Calculated properties

## NiAs-type FeSb
DFT (r2SCAN) results
density: 7.95 g/cm³
decomposition energy ΔE_d (compound minus competing phases): 96 meV atom⁻¹
E_coh per atom: 3.50 eV/atom
Fermi-level density of states: 0.50 per eV per atom
experiment: density 8.05 g/cm³ (hexagonal, X-ray diffraction)

## Rb3InSb2 (space group Ibam)
r²SCAN+rVV10 results
density: 4.01 g/cm³
decomposition energy ΔE_d (compound minus competing phases): -3 meV atom⁻¹
E_coh per atom: 2.35 eV/atom